Calculated properties

tetragonal Na2 Sn1 Te4 Zn1 (I-4) by AM05+U => cell volume per atom 36 Å3/atom
YZrIn (P63/mmc) by WC (remark: doubtful: it includes the strain energy of another functional's geometry) => ΔHf -0.3 eV/atom
hexagonal Cu1 Sc1 Si1 (P63/mmc), (0001) plane strained biaxially by +1.6% by DFT-LDA => electronic DOS in a window of about ±0.2 eV centered on the Fermi energy 0.500 states/eV per atom, strain energy per atom 6.455 meV/atom, average in-plane stress (tensile positive) 4.258 GPa
monoclinic Al1 As2 Ga4 Sb3 (Cm) by DFT (PBEsol) (remark: doubtful: the gap is so narrow that the bands may be inverted) => conduction-band effective mass 0.02 m_0
LiNbSeO6 (R3) by DFT (PBEsol) => conduction-band effective mass 0.80 m_0
tetragonal S2 Se1 Sn4 Te1 (P4mm) by HSE06 hybrid DFT => theoretical electronic band gap 0.2 eV
cubic SrCl2 by PET-MAD-S 1.6 (machine-learned potential) => mean phonon thermal conductivity κph at a temperature of 300 K 2.627 W m⁻¹ K⁻¹, directionally averaged lattice thermal conductivity at 300 K without isotope scattering 2.644 W m⁻¹ K⁻¹; vs experimental value: thermal conductivity 2.2074 W/(m K) (ceramic, 299.01 K, 99% dense, hot pressed with 3 vol% TiO2, corrected for radiation and TiO2, radial heat flow)
TiZr5 (C2/m) by r²SCAN-L => cell volume per atom 22 Å3/atom
RuNiCu2Al4 (Pmmm) by r2SCAN meta-GGA => room-temperature resistivity 11 μΩ·cm
rhombohedral Au1 Co3 Fe1 Ti1 (R3m) by r2SCAN meta-GGA (remark: doubtful) => theoretical electronic band gap 0.0 eV
monoclinic Ag3 Bi1 Se4 (C2/m) by HSE06 hybrid DFT => ΔHf -0.1 eV/atom
rhombohedral Rb1 Te2 Y1 (R-3m) by PET-OMat-S (machine-learned potential) => B0 27 GPa
BaTiN2 (P4/nmm) by SevenNet-0 (machine-learned potential) => shear modulus (VRH average) 43.36 GPa, Young's modulus (Voigt–Reuss–Hill average) 112.8 GPa, elastic stiffness coefficient c11 173.3 GPa, elastic stiffness coefficient c12 128.1 GPa, elastic stiffness coefficient c13 45.93 GPa, elastic stiffness coefficient c33 118.6 GPa
HfSeTe (P3m1) by rev-vdW-DF2 => theoretical electronic band gap 0.0 eV
trigonal Eu1 Mn2 Sb2 (P-3m1) by DFT (PBEsol) (remark: not the ground state) => ΔHf -0.2 eV/atom
tetragonal Br1 N1 Th1 (P4/nmm), (001) plane strained biaxially by -1% by DFT-LDA (remark: doubtful: it relaxed to a cell whose proportions differ from the given one's by over 8%; without LO-TO splitting) => highest Γ-point phonon frequency 571 cm-1
monoclinic Ca1 Sn1 Sr2 Te4 (P2/m) by r2SCAN meta-GGA (remark: doubtful) => conduction-band effective mass 0.39 m_0
rhombohedral NaH3N3C3O3Cl (R3m), -2.25% biaxial strain in (0001), no Poisson relaxation by G0W0+BSE (remark: doubtful: the step to a band edge, which was taken from another method's bands, may not hold here) => lowest bright exciton energy 7.471 eV
tetragonal Au1 Ru2 Ti3 (P4/mmm) by optB88-vdW (remark: doubtful: it includes the strain energy of another functional's geometry) => ΔHf -0.6 eV/atom
monoclinic Li1 O1 (C2/m) by r2SCAN meta-GGA => lattice parameter a 5.614 Å, cell parameter along the b axis 3.477 Å, c-axis lattice parameter 3.870 Å, mass per unit volume 2.181 g/cm³, average distance from each atom to its closest neighbor 1.732 Å, lattice angle β of the conventional cell 112.3 °; vs experimental value: Li1 O1 (hexagonal, P63/mmc): density 2.31 g/cm³ (298 K)
rhombohedral Cl6 Mg1 Sr1 Tl2 (R-3) by DFT (PBEsol) => ΔHf -1.7 eV/atom
trigonal Ca2 O6 Os1 (P-3) by DFT (PBEsol) => wavenumber of the lowest-lying optical phonon at the Brillouin zone centre (negative if imaginary) 104.3 cm-1
orthorhombic Cu1 Ta1 (Cmcm) by MACE-MPA-0 (machine-learned potential) (remark: without LO-TO splitting) => highest Γ-point phonon frequency 215 cm-1
K2NaLuF6 (I4/m) by DFT-LDA => theoretical smallest valence-to-conduction band gap at the same k-point 5.402 eV